DFT results

| Formula | Symmetry | Case | Functional | Remark | Result |
|---|---|---|---|---|---|
| Sc2AsPO8 | Amm2 | - | GAM | - | GH 53.13 GPa; E_Hill 131.7 GPa; highest phonon frequency at q = 0 for the cell used in the calculation 1074 cm⁻¹; mixing energy relative to ScPO4 and ScAsO4 in the Cmcm structure 7.601 meV atom⁻¹; isotropic Poisson ratio (VRH) 0.239; isotropic aggregate VP 6.651 km s⁻¹ |
| Nb2Pt2S7Br | Cm | far pair | MS-PBEl | doubtful: it includes the strain energy of another functional's geometry | pair interaction energy (negative = attractive) 1.287 eV |
| Lu3ScIn2F14 | Imm2 | - | HSE06 | - | theoretical VBM–CBM gap 5.1 eV |
| CsCl-type PdIn | - | Pt_In, 1/16 substitution | PBEsol | - | N(E) within ~0.4 eV of EF 0.361 states/eV per atom |